First-principles data

monoclinic MgY2Te4 in C2/m, (010)-oriented surface, slab thickness = 6.4 Å; DFT (PBEsol); ionization potential: 5.12 eV
BaMoSbO6 in P312, (11-20) surface, 10.8 Å film; DFT (PBEsol); ionization potential: 6.42 eV
hexagonal Ta3TeI7 in P63mc, freestanding sheet, 1 layer thick; r²SCAN+D3(BJ) (remark: doubtful); ionization potential: 5.38 eV
rhombohedral GeI2 (germanium diiodide) in R-3m, freestanding sheet, 2-layer; hybrid DFT (HSE06); ionization potential: 6.23 eV